LaYSe3 (Pnma) by r2SCAN+rVV10 shifted to the HSE06 gap => static refractive index n(0) 2.80, high-frequency dielectric constant 7.84, n at 589 nm 3.13, long-wavelength Δn 0.040, double refraction for 589 nm light 0.095, absorption threshold for vertical transitions at α = 1 μm⁻¹ 1.98 eV
γ-SeO2 (Pmc21) by r2SCAN+rVV10 shifted to the HSE06 gap => static refractive index n(0) 2.01, high-frequency dielectric constant 4.05, n at 589 nm 2.06, long-wavelength Δn 0.187, double refraction for 589 nm light 0.208, νd 29 [measured: SeO2 (P42/mbc): refractive index = 1.76 (at 589 nm), size of the birefringence = 0.03 (at 589 nm)]
Sr2CuCl6 (P2_1/c) by r2SCAN+rVV10 shifted to the HSE06 gap => static refractive index n(0) 1.79, high-frequency dielectric constant 3.21, n at 589 nm 1.84, long-wavelength Δn 0.077, double refraction for 589 nm light 0.107, νd 18
CeHo3S6 (P2_1/m) by r2SCAN shifted to the HSE06 gap => static refractive index n(0) 2.39, high-frequency dielectric constant 5.73, n at 589 nm 2.47, long-wavelength Δn 0.034, double refraction for 589 nm light 0.084, absorption threshold for vertical transitions at α = 1 μm⁻¹ 1.84 eV
InV6Se8 (P-1) by r2SCAN shifted to the HSE06 gap => static refractive index n(0) 3.57, high-frequency dielectric constant 12.7, n at 589 nm 3.76, long-wavelength Δn 0.313, double refraction for 589 nm light 0.555, absorption threshold for vertical transitions at α = 1 μm⁻¹ 1.00 eV
CsIn(CO3)2 (R-3) by r2SCAN shifted to the HSE06 gap => static refractive index n(0) 1.62, high-frequency dielectric constant 2.63, n at 589 nm 1.64, long-wavelength Δn 0.145, double refraction for 589 nm light 0.154, νd 56
CsAgMgTe2 (I-4m2) by r2SCAN+rVV10 shifted to the HSE06 gap => static refractive index n(0) 2.41, high-frequency dielectric constant 5.82, n at 589 nm 2.61, long-wavelength Δn 0.010, double refraction for 589 nm light 0.019, absorption threshold for vertical transitions at α = 1 μm⁻¹ 2.63 eV
ZnTcF6 (P-31c) by r2SCAN shifted to the HSE06 gap => static refractive index n(0) 1.63, high-frequency dielectric constant 2.65, n at 589 nm 1.65, long-wavelength Δn 0.019, double refraction for 589 nm light 0.020, νd 47
Cs3HoY2Se6 (C2/m) by r2SCAN+rVV10 shifted to the HSE06 gap => static refractive index n(0) 2.27, high-frequency dielectric constant 5.16, n at 589 nm 2.41, long-wavelength Δn 0.062, double refraction for 589 nm light 0.087, νd 11
CdCr2(P2O7)2 (P-1) by r2SCAN+U shifted to the HSE06 gap => static refractive index n(0) 1.74, high-frequency dielectric constant 3.02, n at 589 nm 1.76, long-wavelength Δn 0.029, double refraction for 589 nm light 0.031, νd 49
Sr2CrO4 (P2_1/c) by r2SCAN+U shifted to the HSE06 gap => static refractive index n(0) 1.89, high-frequency dielectric constant 3.56, n at 589 nm 1.93, long-wavelength Δn 0.074, double refraction for 589 nm light 0.081, νd 28
NaAlSe2 (C2/c) by r2SCAN shifted to the HSE06 gap => static refractive index n(0) 2.16, high-frequency dielectric constant 4.68, n at 589 nm 2.26, long-wavelength Δn 0.013, double refraction for 589 nm light 0.021, νd 17
K4(Se2)(SeH)2 (C2/m) by r2SCAN+rVV10 shifted to the HSE06 gap => static refractive index n(0) 1.86, high-frequency dielectric constant 3.47, n at 589 nm 1.93, long-wavelength Δn 0.170, double refraction for 589 nm light 0.183, absorption threshold for vertical transitions at α = 1 μm⁻¹ 2.62 eV
Mn2OF3 (Pnma) by r2SCAN+U shifted to the HSE06 gap => static refractive index n(0) 1.75, high-frequency dielectric constant 3.05, n at 589 nm 1.84, long-wavelength Δn 0.313, double refraction for 589 nm light 0.434, νd 6.6
Tl4ScPu3S8 (R-3m) by r2SCAN+rVV10 shifted to the HSE06 gap => static refractive index n(0) 2.62, high-frequency dielectric constant 6.84, n at 589 nm 2.93, long-wavelength Δn 0.105, double refraction for 589 nm light 0.327, absorption threshold for vertical transitions at α = 1 μm⁻¹ 2.20 eV
C17H17NO2S (P21) by r2SCAN+rVV10 shifted to the HSE06 gap => static refractive index n(0) 1.82, high-frequency dielectric constant 3.30, n at 589 nm 1.87, long-wavelength Δn 0.090, double refraction for 589 nm light 0.101, νd 23
Cs2YbIBrCl2 (I4mm) by r2SCAN shifted to the HSE06 gap + spin-orbit coupling => static refractive index n(0) 1.71, high-frequency dielectric constant 2.93, n at 589 nm 1.76, long-wavelength Δn 0.001, double refraction for 589 nm light 0.012, absorption threshold for vertical transitions at α = 1 μm⁻¹ 2.76 eV
SrPb2SnCl8 (Pmmm) by r2SCAN+rVV10 shifted to the HSE06 gap => static refractive index n(0) 2.03, high-frequency dielectric constant 4.13, n at 589 nm 2.10, long-wavelength Δn 0.004, double refraction for 589 nm light 0.005, νd 22
UH2Cl2 (R-3m) by r2SCAN+rVV10 shifted to the HSE06 gap => static refractive index n(0) 2.22, high-frequency dielectric constant 4.95, n at 589 nm 2.37, long-wavelength Δn 0.303, double refraction for 589 nm light 0.462, absorption threshold for vertical transitions at α = 1 μm⁻¹ 2.71 eV
silver ferrite (C2/c) by r2SCAN+U shifted to the HSE06 gap => static refractive index n(0) 2.47, high-frequency dielectric constant 6.08, n at 589 nm 2.69, long-wavelength Δn 0.119, double refraction for 589 nm light 0.161, absorption threshold for vertical transitions at α = 1 μm⁻¹ 2.48 eV
BaCuInP2 (C2/m) by r2SCAN shifted to the HSE06 gap => static refractive index n(0) 3.32, high-frequency dielectric constant 11.0, n at 589 nm 4.13, long-wavelength Δn 0.224, double refraction for 589 nm light 0.944, absorption threshold for vertical transitions at α = 1 μm⁻¹ 1.09 eV
NpSe4Cl6 (P-1) by r2SCAN+rVV10 shifted to the HSE06 gap => static refractive index n(0) 2.27, high-frequency dielectric constant 5.15, n at 589 nm 2.38, long-wavelength Δn 0.571, double refraction for 589 nm light 0.779, absorption threshold for vertical transitions at α = 1 μm⁻¹ 1.93 eV
LiNb7O12 (P2_1/c) by r2SCAN shifted to the HSE06 gap => static refractive index n(0) 3.93, high-frequency dielectric constant 15.4, n at 589 nm 2.69, long-wavelength Δn 0.797, double refraction for 589 nm light 0.965, absorption threshold for vertical transitions at α = 1 μm⁻¹ 0.71 eV
Rb3LiS2 (Ibam) by r2SCAN+rVV10 shifted to the HSE06 gap => static refractive index n(0) 1.86, high-frequency dielectric constant 3.48, n at 589 nm 1.94, long-wavelength Δn 0.058, double refraction for 589 nm light 0.082, νd 13